DFT results

Task: estimate the r²SCAN + Landauer transport result for the Ta-terminated rock-salt TaN(111) / C11b MoSi2(110) junction (layers listed bottom to top, 7:3 commensurate supercell, up to 2.6% strain, close-packed directions misaligned by 19° between successive crystals) (remark: this method missed its lab check on sharp joins of pure metals; an idealized interface; may not be converged; sensitive to the cell, as the crystal has few channels).
Answer: AR 8.84 fΩ m², mean electron reflection probability 1 − ⟨T⟩, incident from the bottom TaN lead 95.5 %, average reflection probability of electrons arriving from the overlying MoSi2 36.3 % and area-normalized Landauer conductance 0.07452 ×10¹⁵ S/m²

Task: estimate the LAK + Landauer transport result for F at 6.9 atoms per nm² sandwiched by CsCl-type NiAl(110) on either side (sequence from the lowest layer up, close-packed atomic rows parallel to each other) (remark: the same calculation in r2SCAN missed its lab check on sharp joins of pure metals; an idealized interface; a lower structure may exist).
Answer: AR 1.14 fΩ m², average electron reflection coefficient 53.9 % and area-normalized Landauer conductance 0.4724 ×10¹⁵ S/m²